compound & method & shortest nearest-neighbour distance across the interface [Å] & interface dipole potential step ΔV [eV] \\
\hline
tetragonal tin dioxide (100) covered by cubic Co$_{2}$MnSi(110) & r2SCAN+rVV10 & 1.71 & -1.28 \\